formula, space group, theory, volume [Å³ per atom]
LaGe2NbO8, "I-4m2, #119", LDA, 12.3
Hf3ScN4, "Pm-3m, #221", PBEsol, 11.3
Cd4ZnS5, "Cm, #8", PBEsol, 23.4
zinc-blende SiGe, F-43m, BLYP, 23.2
Pd3IrPt2Ge3, "Pm, #6", vdW-DF-C09, 15.2
SbAsNb2O8, Pm, PBE+D3(BJ), 15.1
Rb2NaAgTi2O6, C2, MACE-MPA-0 (machine-learned potential), 15.9
KInGa2, Fm-3m, MACE-MPA-0 (machine-learned potential), 25.1
BaSrZrTiO6, "I-4, #82", PBEsol, 13.2
Li2TaNbO6, "R3, #146", r²SCAN, 10.5
Ba2HfZrO6, "P4/mmm, #123", PBEsol, 14.5
SiGeN2O, "P21, #4", r²SCAN, 12.8